{"compound": "hydrogenated amorphous silicon carbide (SiC:H) with 42% H (modelled as Si40C44H60)", "system": "reaction Si-C + CH3OH → Si-OCH3 + H-C of one molecule with one Si-C bond, at one 1.86 Å bond picked as typical, with the attacked Si bonded to 1 H and 3 C, and the leaving C to 4 Si at angles of 95°, 104° and 109° to the bond", "method": "rev-vdW-DF2 on r²SCAN+rVV10 geometries", "remark": "barely checked against measurements; the glass is a bond-switching model; probably about 0.2 eV too low, to judge by coupled cluster on molecules", "relative TS energy ΔETS (w.r.t. the gas-phase reactant and guest-free glass) [eV]": 2.83, "barrier height from the molecule's lowest-energy configuration adjacent to the bond [eV]": 2.22}
{"compound": "Co(CO)₃(NO) adsorbed on the CH₃-precovered Si-terminated CoSi₂(111) surface (5.4 CH₃/nm²)", "system": "1.12 nm² cell", "method": "r²SCAN+rVV10//rev-vdW-DF2", "remark": "the same calculation in rev-vdW-DF2 missed its lab check on clean surfaces; the surface itself rearranges", "surface binding energy of the adsorbate, Eb (negative if bound) [eV]": -1.14}
{"compound": "O₂* → 2 O* on Rh(111) with 1.3 nm⁻² of preadsorbed hexafluoroacetylacetonate", "system": "1.57 nm² cell, hfac: hexafluoroacetylacetonate", "method": "rev-vdW-DF2", "dTS(O–O) of the breaking bond [Å]": 1.68, "absolute value of the transition-state imaginary frequency, frozen slab [cm-1]": 398, "net Bader charge on the adsorbate in the activated complex [e]": -0.86, "ZPE(TS) − ZPE(reactant state) [eV]": -0.03}
{"compound": "ZnS in the flat-layer P6_3/mmc-type hexagonal structure (planarity imposed), 50% of cation sites occupied by Mg", "system": "stress-free, one quasi-random Zn24Mg24S48 cell", "method": "HSE06 on r²SCAN+rVV10 geometries", "remark": "this method missed its lab check", "calculated E_gap (counting any defect levels) [eV]": 2.92}
{"compound": "InAs", "space_group": "F-43m", "system": "cleavage on the (100) plane, cut between atomic planes 1.53 Å apart, with In outermost on one side and As on the other", "method": "r2SCAN meta-GGA", "remark": "not checked against measurements", "peak tensile stress in unrelaxed cleavage [GPa]": 19.5, "critical opening δc at peak cohesive stress [Å]": 0.8}
{"compound": "an extra Ta atom in amorphous Ru50Ti50", "system": "relaxed from the largest voids, mean over sites", "method": "r2SCAN meta-GGA", "remark": "not checked against measurements; a learned potential made the glass", "solution energy with respect to elemental bulk Ta [eV]": 0.68, "transition-state solution energy for the easiest hop, relative to bulk tantalum [eV]": 1.80}
{"compound": "hydroxylated m-HfO₂(001) with 7.6 bridging OH/nm²", "system": "band of the Mo-O stretch of O bonded to Hf and Mo (one mode per cell) at the reacting site before the step O-H* + O-MoO2Cl* → (O)2MoO2* + HCl (earlier: MoO2Cl2 binds at O-H and loses Cl as HCl), 1.1 nm² cell", "method": "r²SCAN+rVV10", "avg. bond length (stretching bonds) [Å]": 1.749, "longitudinal interatomic force constant (Cartesian IFC) of the bond [eV/Å²]": 35.1}
{"compound": "an O vacancy with added N near the interface of amorphous SiO2 on amorphous InGaZnO4", "system": "0.3 Å into the amorphous SiO2 from interface 1", "method": "r2SCAN meta-GGA", "remark": "one site in one model; shallow levels aren't counted; the passivant doesn't stay bonded at the defect; includes a wider rearrangement of the stack; a more oxidized form may be more stable; its depth differs with its charge", "stable defect charge at EF − EV = 0, with EV that of a-InGaZnO₄ [e]": 5}
{"compound": "wurtzite AlN with 16.7% Mg and 16.7% Ti on the cation sublattice", "system": "(0001) film at +1% biaxial strain, one quasi-random Al32Mg8Ti8N48 cell, uniform polarization reversal through the layered hexagonal structure", "method": "GGA-PBEsol", "remark": "the same calculation in r2SCAN+rVV10 missed its lab check; real films switch at far lower fields", "forward intrinsic coercive field (maximum-slope estimate from the switching path) [MV/cm]": 16.8, "intrinsic switching field from the maximum slope of the energy path, backward [MV/cm]": 16.4}
{"compound": "interface between SiO₂ and Si(001) in model 3", "system": "Si dangling bond (backed by three Si, a model of the Pb1 centre) near the interface, 1.0 Å into the Si from interface 1, total charge -1, reaction: Si-H → bare Si + H in a nearby bond", "method": "r2SCAN meta-GGA", "remark": "one path at one site in one model; the bonds that change differ from those named; only H's modes are counted; the same calculation in HSE06 missed its lab check", "forward-barrier shift from zero-point motion with hydrogen [eV]": -0.140, "forward-barrier shift from zero-point motion with deuterium [eV]": -0.099, "ΔE_ZPE,rev (H) [eV]": -0.104, "zero-point vibrational energy correction to the reverse activation barrier, deuterium isotope [eV]": -0.074, "reaction-energy shift from zero-point motion for ¹H [eV]": -0.036, "zero-point energy correction to the reaction energy, with deuterium [eV]": -0.025}
{"compound": "orthorhombic RhSi", "space_group": "Pnma", "system": "free-standing [100] nanowire (d = 0.79 nm), 20 atoms per repeat, as Rh10Si10", "method": "RPBE on rescaled r²SCAN geometries", "remark": "not checked against measurements; partly reconstructed from the ideal cut", "E − E_bulk per atom at 0 K [eV atom⁻¹]": 0.743, "effective surface energy γ_eff at 0 K (excess energy per nominal area) [J/m²]": 1.69}
{"compound": "a-InGaZnO₄ (cooling rate 3 K/ps)", "system": "Ga atom (with a share of the trapped electrons; neighbours O at 1.91, 1.93 and 1.97 Å; nearest metal Zn at 2.42 Å; 3.77 Å from the defect) at interstitial H (charge -1; as a hydroxyl; nearest metals Zn at 2.5 Å, In at 2.6 Å, In at 2.7 Å, In at 2.7 Å and In at 2.7 Å)", "method": "HSE06 on r²SCAN geometries", "remark": "such values missed their lab check; a learned potential made the glass; metals trap two of the electrons, and in HSE06 such forms are almost never as stable as charge +1; includes a lasting rearrangement of the glass", "gallium-71 quadrupolar coupling C_Q [MHz]": -25.0, "ηQ": 0.64}